unsupported 6-cation-layer Hf$_{0.5}$Zr$_{0.5}$O$_2$ (001) slab cleaved from the antipolar Pbca phase, indexed using lattice parameters 10.0, 5.2 and 5.1 Å, Hf planes alternating with Zr planes, 2 O-to-NH exchange(s) per 53 Å² on each of the two surfaces / r2SCAN+rVV10 (remark: not checked against measurements) / mean cation Bader charge in cation layer 1 (counted from the surface, mean of both faces) 2.53 e / mean cation Bader charge in cation layer 2 (counted from the surface, mean of both faces) 2.64 e / mean cation Bader charge in cation layer 3 (counted from the surface, mean of both faces) 2.67 e